Computed values

formula & case & method & result \\
\hline
gaseous iPr⁺ & singlet, cation of: isopropyl radical & ωB97X-D3(BJ) & Hirshfeld (stockholder) charge of each CH3 group 0.32 e; total Hirshfeld charge of the CH moiety 0.35 e \\
gaseous Me2O & name: dimethyl ether & ωB97X-D3(BJ) & Hirshfeld (stockholder) charge of each CH3 group 0.09 e; Hirshfeld atomic charge of O -0.19 e \\
gaseous NEt2⁻ & singlet, anion of: diethylaminyl radical & ωB97X-D3(BJ) & Hirshfeld (stockholder) charge of each CH3 group -0.12 e; Hirshfeld (stockholder) charge of each CH2 group -0.15 e; Hirshfeld atomic charge of N -0.46 e \\
gaseous tBuCOOH & name: pivalic acid & ωB97X-D3(BJ) & Hirshfeld (stockholder) charge of each CH3 group 0.02 e; lowest partial atomic charge (Hirshfeld) of any carbon not bound to hydrogen -0.01 e; highest Hirshfeld charge among C atoms not bonded to H 0.21 e; total Hirshfeld charge of the OH moiety 0.01 e; Hirshfeld charge q of the O atom without O–H bonds -0.29 e \\
gaseous MeC≡CMe⁺ & doublet, cation of: 2-butyne & ωB97X-D3(BJ) & Hirshfeld (stockholder) charge of each CH3 group 0.34 e; Hirshfeld charge on each C atom that bears no H 0.16 e; Hirshfeld spin population ρ_s of each CH3 group 0.11; Hirshfeld spin population on each C atom that bears no H 0.39 \\
gaseous IMe & name: 1,3-dimethylimidazol-2-ylidene & ωB97X-D3(BJ) & Hirshfeld (stockholder) charge of each CH3 group 0.12 e; charge on each nitrogen atom by Hirshfeld partitioning -0.06 e; Hirshfeld (stockholder) charge of each CH group 0.03 e; Hirshfeld charge q of the C atom without C–H bonds -0.18 e \\
gaseous n-C6H14 & name: hexane & ωB97X-D3(BJ) & Hirshfeld (stockholder) charge of each CH3 group 0.00 e; Hirshfeld (stockholder) charge of each CH2 group 0.00 e \\
gaseous n-C5H12 & name: pentane & ωB97X-D3(BJ) & Hirshfeld (stockholder) charge of each CH3 group 0.00 e; Hirshfeld (stockholder) charge of each CH2 group 0.00 e \\
gaseous StBu⁻ & singlet, anion of: tert-butanethiyl radical & ωB97X-D3(BJ) & Hirshfeld (stockholder) charge of each CH3 group -0.09 e; Hirshfeld charge q of the C atom without C–H bonds -0.11 e; Hirshfeld atomic charge of S -0.62 e \\